DFT results

compound & symmetry & functional & remark & result \\
\hline
ordered MoSe$_{0.5}$Te$_{1.5}$ & #8 & rVV10 & - & hole mass (harmonic mean over directions) 1.411 m_e; shear modulus (Hill average) 26.68 GPa; Young's modulus (Hill average) 65.82 GPa; Poisson's ratio (Hill average) 0.233 \\
Sr2GaNbO6 & I4/m & GGA-PBEsol & doubtful & hole mass (harmonic mean over directions) 1.531 m_e \\
Li$_2$HCl & #166 & r²SCAN & - & hole mass (harmonic mean over directions) 0.853 m_e \\
Zn$_2$BeSeTe$_2$ & #156 & r2SCAN+SOC & - & hole mass (harmonic mean over directions) 0.248 m_e \\
CsRbAu2O2 & Immm & r²SCAN & doubtful & hole mass (harmonic mean over directions) 5.326 m_e \\
TiRb$_2$BrCl$_5$ & #107 & GGA-PBEsol & doubtful & hole mass (harmonic mean over directions) 1.116 m_e \\
Nb$_2$YLaO$_8$ & #82 & HSE & doubtful & hole mass (harmonic mean over directions) 1.855 m_e \\
Al5P4As & Cm & TM & - & hole mass (harmonic mean over directions) 0.393 m_e \\